First-principles data

[optB88-vdW//r2SCAN+rVV10] amorphous Ta2O5 with 4.7 OH per nm², reaction O-[C3H9Si]* + MoCl5 → O-MoCl4* + [C3H9Si]Cl at a full inhibitor layer of (dimethylamino)trimethylsilane (bound by SiMe3(NMe2) + H* → SiC3H9* + C2H7N; 3.9 per nm²), 1.27 nm² cell (remark: not checked against measurements; one patch of a glass that a learned potential made; other bonds change too; the slab has a lower form): reaction energy to the adsorbed products, relative to the separated reactants = 1.39 eV, overall energy change of reaction from isolated reactants to isolated products = -0.80 eV